MoCl5 on the Si(100)-(2×1):Cl surface, one Cl on every dimer atom, undissociated, 0.85 molecules/nm² by r2SCAN+rVV10 => deformation energy of the surface 0.00 eV, deformation energy of the adsorbate 0.00 eV, interaction energy of the deformed adsorbate and surface -0.40 eV, nonlocal dispersion term of the adsorption energy -0.29 eV, zero-point energy change on adsorption 0.01 eV, highest harmonic wavenumber of the adsorbate 441 cm-1
α-cristobalite SiO2(101) with 4.9 single silanols per nm², etch step (*O)3Si(CF3) + H2O(g) → (*O)3Si(OH) + CHF3(g) (H2O replacing CF3), 1.63 nm² cell by r2SCAN+rVV10 (remark: charges from the smooth valence density) => Bader charge of the reacting Si atom at the transition state 3.22 e, Bader charge of the reacting C atom at the transition state 1.29 e, Bader charge of the reacting O atom at the transition state -1.48 e, Bader charge of the reacting H atom at the transition state 0.67 e
bixbyite In2O3 (Ia-3), Ga on In's site, S6-symmetric In site, neutral, 1e20 defects/cm³, 300 K, relaxation-time approximation by HSE06 (partly with r2SCAN force constants) + T-matrix and Boltzmann transport (remark: the same calculation in r2SCAN missed its lab check) => phonon frequency (below which 50% of the heat is carried) 1.6 THz, phonon mean free path (below which 50% of the heat is carried) 120 nm
adsorbed Al(CH3)F2 on Al-terminated Al3Ti(110) by detailed balance with unit sticking on RPBE//rev-vdW-DF2 (remark: the same calculation in rev-vdW-DF2 missed its lab check on binding energies) => log10 of the desorption rate constant in s⁻¹ (200 °C) 5.1, log10 of the desorption rate constant in s⁻¹ (300 °C) 7.2, log10 of the desorption rate constant in s⁻¹ (400 °C) 8.6
InP, Si-P pair (Si_In–P_In), charge +1, Cs symmetry, local vibrational mode: the 3rd highest of 10 found about its light atoms by DFT-r2SCAN (remark: the defect has a further local mode, which wasn't calculated; further local modes may be missing) => isotope shift of the harmonic wavenumber (³⁰Si in place of ²⁸Si at the defect's Si) -7.3 cm-1
AlAs (F-43m), in tension along [110], other stresses relaxed by DFT-r2SCAN (remark: this method missed its lab check) => ideal tensile strength (first peak of the true stress) 15.7 GPa, ratio of the ideal strength to the Young's modulus 0.133
pristine am-Al2O3 surface, surface Al atom (bonded to 5 O; 2.4 Å below the adsorbate-free surface's top heavy atom) beside reacted AlMe3 (split into C2H6Al (on Al and O) and CH3 (on Al)), θ = 0.90 nm⁻² by r2SCAN ΔSCF on r2SCAN+rVV10 geometries (remark: its lab check passed, but had no case like this; one small patch, and a learned potential made the glass; other products may be lower) => core-level Al 2p3/2 binding-energy shift (relative to the substrate's own line) 0.00 eV, initial-state part of the Al 2p3/2 shift (relative to the substrate's own line) -0.11 eV, final-state (screening) part of the Al 2p3/2 shift (relative to the substrate's own line) 0.11 eV
IrCl(CO)2 + HCl → IrHCl2(CO)2 (gas phase, oxidative addition) by transition-state theory with Eckart tunneling on ωB97M-V//ωB97X-D3(BJ) (remark: this method missed its lab check on rates; overstated, as the saddle lies below the reactants; may be far slower at low pressure) => log10 of the rate constant in cm³ molecule⁻¹ s⁻¹ (100 °C, high-pressure limit) -10.4, log10 of the rate constant in cm³ molecule⁻¹ s⁻¹ (200 °C, high-pressure limit) -11.0, log10 of the rate constant in cm³ molecule⁻¹ s⁻¹ (300 °C, high-pressure limit) -11.3, log10 of the rate constant in cm³ molecule⁻¹ s⁻¹ (400 °C, high-pressure limit) -11.6
amorphous In-Ga-Zn-O (In:Ga:Zn = 5:1:6), O atom (bonded to 2 In and 2 Zn at 1.94 to 2.18 Å), defect-free quenched configuration #4 by HSE06 on r2SCAN geometries (remark: such values missed their lab check; a learned potential made the glass) => quadrupole coupling C_Q of ¹⁷O 1.21 MHz
clean ruthenium (0001) surface, reaction [C5H7O2]* + MoCl5 → Cl* + [C5H7O2]MoCl4* at a full inhibitor layer of acetylacetone (enol) (bound by Hacac → C5H7O2* + ½ H2; 2.5 per nm²), 1.57 nm² supercell, gas pressure 10 Pa by transition-state theory on optB88-vdW//r2SCAN+rVV10 (remark: not checked against measurements; from a constrained structure, not a true saddle; the adsorbed precursor is ionized, so this holds only at about one per cell; the top may be a constrained point on the way into the layer; with estimated vibrations) => Arrhenius activation energy of the reaction from the adsorbed state (400 °C) 0.60 eV, log10 of the rate constant of the reaction from the adsorbed state in s⁻¹ (400 °C) 7.7, log10 of the forward rate per site in s⁻¹, ignoring the reverse reaction (400 °C) 4.1
rutile SnO2 (P4_2/mnm), Au interstitial (Au_i) by DFT-HSE06 => distance from the Au atom to its nearest neighbour, O (charge +4) 1.94 Å, distance from the Au atom to its nearest neighbour, O (charge +3) 1.94 Å, distance from the Au atom to its nearest neighbour, O (charge +2) 1.99 Å, distance from the Au atom to its nearest neighbour, O (charge +1) 1.98 Å
β-Si3N4(0001) with 6.0 NH2 and 6.0 NH per nm², surface N atom (bonded to 2 Si, and to Al of the adsorbate; 1.5 Å below the adsorbate-free surface's top heavy atom) beside the adsorbed product of the step N-H* + AlCl3 → N-AlCl2* + HCl, coverage 0.67 per nm² by r2SCAN+rVV10 (remark: the product may have lower forms) => shortest bond length N-Si 1.70 Å, longest bond length N-Si 1.71 Å, bond length N-Al (to the adsorbate) 1.85 Å
solid Al2Cu2(OtBu)8, molecular crystal, space group P-1, 1 formula unit per primitive cell by r2SCAN+rVV10//rev-vdW-DF2 (remark: the same calculation in rev-vdW-DF2 missed its lab check on differences between like compounds; the crystal's bond lengths may be wrong, to judge by measurements) => static sublimation energy (no vibrations) 181.2 kJ/mol, sublimation enthalpy at 298 K (estimated as the static energy minus 2RT) 176.3 kJ/mol
a shorted capacitor of polar (Pca21) Hf0.5Zr0.5O2 (001) between W(110) electrodes, 8 cation planes thick, ordered alloy, bcc W strained to fit the film, abrupt single-domain model, polarization counted from cubic fluorite, with 1 O added for each outermost cation at its top interface, polarized away from the top interface, planes counted from the interface that the polarization points away from by r2SCAN+rVV10 (remark: not checked against measurements) => out-of-plane polar cation-anion offset in cation plane 1 0.27 Å, out-of-plane polar cation-anion offset in cation plane 2 0.27 Å, out-of-plane polar cation-anion offset in cation plane 3 0.28 Å, out-of-plane polar cation-anion offset in cation plane 4 0.29 Å, out-of-plane polar cation-anion offset in cation plane 5 0.29 Å, out-of-plane polar cation-anion offset in cation plane 6 0.29 Å
perovskite BaSnO3, (111) film at 0% biaxial strain, space group R-3c, pseudocubic axes a ≤ b ≤ c by DFT-PBEsol (remark: not checked against measurements; its symmetry isn't settled) => lattice constant a 4.121 Å, lattice constant b 4.121 Å, lattice constant c 4.122 Å, volume per formula unit 70.01 Å³, mean bond angle at the anions that join octahedra 174.5 degrees
amorphous Al2O3 film on amorphous SiO2, O atom (bonded to 3 Al at 1.80 to 1.87 Å; 2.7 Å from the defect's centre; 4.6 Å into the amorphous Al2O3 from the interface) at an O vacancy (charge +2; 4.4 Å into the amorphous Al2O3 from the interface) in a stack by r2SCAN ΔSCF on HSE06 geometries (remark: atoms' shifts narrowly missed their lab check; one small model of the interface; includes a wider rearrangement of the stack) => core-level O 1s binding-energy shift (relative to the same atom without the defect) 2.92 eV
the reaction Rh(acac)(cod)* → Rh(cod)* + acac* on Rh(111) precovered with 10.2 H per nm², 1.57 nm² cell, acac: acetylacetonate, cod: 1,5-cyclooctadiene by RPBE//rev-vdW-DF2 (remark: DFT didn't follow the whole path; the clean surface's value is doubtful) => energy of the transition state less that on the clean surface, both relative to the gas 0.67 eV
monoclinic HfO2 (P2_1/c), substitutional Ag on the Hf site (Ag_Hf), ground-state configuration in each charge state by DD-r2SCAN (remark: not checked against measurements) => transition level above valence band (-1/-2) 2.44 eV, pressure coefficient of the transition level's height above the valence band (-1/-2) 29 meV/GPa, pressure coefficient of the transition level's depth below the conduction band (-1/-2) -21 meV/GPa
the gas-phase dissociative ionization e⁻ + WF4Cl2 → WF3Cl2 + F⁺ + 2 e⁻ by PBE0-D3(BJ)//ωB97X-D3(BJ) (remark: not checked against measurements) => thermochemical threshold energy at 0 K 21.74 eV
ZrN (Fm-3m), interstitial C, C takes a site of N and pushes that atom out, under 1 bar each of CH4 and H2, if no compound forms by RPBE on rescaled r2SCAN geometries (remark: not checked against measurements) => log10 of the solubility in C atoms per host atom (100 °C) -61.3, log10 of the solubility in C atoms per host atom (400 °C) -31.4, log10 of the solubility in C atoms per host atom (800 °C) -17.3
a-In-Zn-O (cation ratio In:Zn = 2:1), O atom (neighbours In at 2.13 Å (which has 6 O), In at 2.16 Å (4 O), In at 2.20 Å (5 O), In at 2.57 Å (6 O); 2.88 Å from the defect) at an O vacancy holding one H (charge -1; as H on metal; the missing O was bonded to 3 In; nearest metals In at 2.0 Å, In at 2.0 Å, In at 2.2 Å, In at 3.3 Å and In at 3.8 Å) by r2SCAN ΔSCF (remark: not checked against measurements; a learned potential made the glass; the structure isn't a minimum in HSE06; it may ionize in a larger cell; metals trap two of the electrons, and in HSE06 such forms are almost never as stable as charge +1; includes a lasting rearrangement of the glass; without the cell's charged background, about 0.2 eV higher per unit of positive charge) => core-level O 1s binding-energy shift (relative to its element's mean in the defect-free film) 0.00 eV
amorphous InGaZnO4 with an O vacancy, average over 5 sites with 3 In + 1 Zn around the O site, EF at the CBM, relative to ½O2 by DFT-HSE06 (remark: a learned potential made the glass; not checked against measurements; some of its traps are shallow in r2SCAN, and may ionise in a larger cell) => formation energy (charge 0) 3.32 eV
reaction MoBr4* + H* → MoBr3* + HBr* on Si-terminated Mo3Si(110) by rev-vdW-DF2 (remark: this method missed its lab check; probably too high; only an estimate, as no saddle converged) => activation barrier from the separately adsorbed reactants 1.22 eV
O-deficient orthorhombic Pca2_1 Hf0.25Zr0.75O2 with uncompensated vacancies on 4.69% of the O sites, at zero stress, single quasirandom Zr24Hf8O61 supercell without domain walls, tensor axes: 1 long axis, 3 along P (P = 0 in fluorite) by DFT (LDA) (remark: not checked against measurements) => elastic constant C44 88 GPa, elastic constant C55 96 GPa, elastic constant C66 134 GPa